When a Zn atom (bonded to 4 O; to 5 O without the defect; 2.41 Å from the defect) at an O vacancy (charge 0; the missing O was bonded to 2 In and 2 Zn; nearest metals In at 1.6 Å, In at 1.9 Å, Zn at 2.4 Å, Zn at 3.1 Å and Ga at 3.6 Å) in reduced-density amorphous InGaZnO4 (ρ = 5.53 g cm⁻³) is calculated with LAK on r2SCAN geometries (remark: such values missed their lab check; a learned potential made the glass), the ⁶⁷Zn quadrupolar coupling constant C_Q is -16.8 MHz.
We ran ωB97X-D3(BJ) on gaseous Cu(NEt2) (name: (diethylamido)copper) and found that its R_Cu–N is 1.835 Å.
When benzenethiol adsorbed on amorphous SiO2 with 4.1×10¹⁴ OH/cm² (slab cell with a surface area of 1.45 nm²) is calculated with transition-state theory on ωB97M-V//r2SCAN+rVV10 (remark: not checked against measurements; one patch of a glass that a learned potential made; the slab has a lower form), the Arrhenius activation energy for molecular desorption (250 °C) is 0.87 eV, the base-10 logarithm of the rate constant for desorption of the intact molecule in s⁻¹ at 150 °C is 7.1, the base-10 logarithm of the rate constant for desorption of the intact molecule in s⁻¹ at 250 °C is 9.1, the base-10 logarithm of the rate constant for desorption of the intact molecule in s⁻¹ at 350 °C is 10.4 and the base-10 logarithm of the rate constant for desorption of the intact molecule in s⁻¹ at 450 °C is 11.3.
When an O atom (bonded to 4 Ga; to 3 Ga without the defect; 3.76 Å from the defect) at interstitial H (charge -1; as a hydroxyl; nearest metals Ga at 2.2 Å, Ga at 2.7 Å, Ga at 3.0 Å, Ga at 3.2 Å and Ga at 3.3 Å) in am-Ga2O3 is calculated with HSE06 on r2SCAN geometries (remark: such values missed their lab check; a learned potential made the glass; metals trap two of the electrons, and in HSE06 such forms are almost never as stable as charge +1; includes a lasting rearrangement of the glass), the ¹⁷O quadrupolar coupling constant C_Q is -4.03 MHz.
When O interstitial migration in Cu-Al compound CuAl2 [I4/mcm, #140] (H2O/H2 atmosphere with 1 bar of each gas, along the fastest direction [001], extrapolated from the dilute regime assuming no compound forms) is calculated with r2SCAN+rVV10 + harmonic transition-state theory on rescaled r2SCAN geometries and vibrations (remark: not checked against measurements; beyond the dilute limit, so only a formal value), the log10 permeability in atoms/(m·s) at 100 °C is 26.0, the log10 permeability in atoms/(m·s) at 400 °C is 23.5 and the log10 permeability in atoms/(m·s) at 800 °C is 22.5.
We ran RPBE//r2SCAN+rVV10 on the reaction N-H* + BCl3 → N-BCl2* + HCl (first ligand exchange) on β-Si3N4(0001) substrate with reactive-site densities of 6.0 NH2/nm² and 6.0 NH/nm² (lateral cell area of 1.50 nm²) (remark: not checked against measurements) and found that its adsorption energy prior to reaction, negative for binding is -0.58 eV, its reaction energy from separated reactants to separated products is -0.34 eV, its reaction energy to the adsorbed product state, referenced to the separated reactants, before desorption is -0.07 eV and its energy of desorption of the gaseous product is -0.28 eV.
We ran RPBE//r2SCAN+rVV10 on the reaction HfBr4* → Hf vacancy + HfBr4(g) at a top Hf atom (originally bonded to 5 F and 1 O) on am-HfO2 with 6.7 F per nm² of surface (A = 1.19 nm² per surface cell) (remark: not checked against measurements; a state may be metastable; one patch of a glass that a learned potential made; the surface is metastable, as it has a lower form) and found that its desorption energy of the volatile etch product is 0.96 eV.
When the reaction O-[C4H12NSi]* + Ti(NMe2)4 → O-Ti(NMe2)3* + [C4H12NSi]NMe2* (Ti(NMe2)4 = tetrakis(dimethylamido)titanium) at a full inhibitor layer of bis(dimethylamino)dimethylsilane (bound by SiMe2(NMe2)2 + H* → SiC4H12N* + C2H7N; 2.0 per nm²) on amorphous TiO2 with 4.1×10¹⁴ OH/cm² (slab cell with a surface area of 1.46 nm²) is calculated with HSE06-D3(BJ)//r2SCAN+rVV10 (remark: not checked against measurements; from a constrained structure, not a true saddle; one patch of a glass that a learned potential made; the true top may be higher), the TS energy relative to separated reactants is 0.36 eV and the activation energy Ea referenced to the adsorbed state is 1.35 eV.